First-principles data

r2SCAN predicts that lead zirconium oxide (PbZrO3) (R-3) has an energy of formation of -2.67 eV per atom.
r2SCAN predicts that La6PbSn (Fm-3m) has an energy of formation of -0.52 eV per atom.
r2SCAN predicts that TaI2ClF6 (C2/c) has an energy of formation of -2.26 eV per atom.
r2SCAN predicts that sodium bromite (NaBrO2) (P2_1/c) has an energy of formation of -0.59 eV per atom.
r2SCAN+rVV10 predicts that Zr4HCl4 (R3m) has an energy of formation of -1.47 eV per atom.
r2SCAN predicts that TiGeO3 (R-3) has an energy of formation of -2.45 eV per atom.
optB86b-vdW predicts that ordered Sn0.5Ge0.5F2 (C2) has an energy of formation of -2.26 eV per atom.
r2SCAN+rVV10 predicts that BaGa2As2O7 (R-3) has an energy of formation of -2.05 eV per atom.
HSE06+D3 predicts that bromine chloride (BrCl) (P3_1) has an energy of formation of -0.08 eV per atom.
r2SCAN gives Li5VB4 (R-3m) an energy of formation of -0.34 eV per atom.
r2SCAN predicts that Mg6PdCd2 (P-62m) has an energy of formation of -0.25 eV per atom.
r2SCAN predicts that TlSbS2 (Cm) has an energy of formation of -0.37 eV per atom.
vdW-DF-cx predicts that TlI-type tin(II) sulfide has an energy of formation of -0.51 eV per atom. In experiments on SnS (Pnma), the formation enthalpy is -100 kJ/mol, or -0.518 eV/atom (298 K).
r2SCAN+D4 gives Pt2Se5Br4 (P2/m) an energy of formation of -0.25 eV per atom.
r2SCAN predicts that ThNiSn (F-43m) has an energy of formation of -0.73 eV per atom.
r2SCAN predicts that scheelite-type LiTbMo2O8 (I-4) has an energy of formation of -2.62 eV per atom.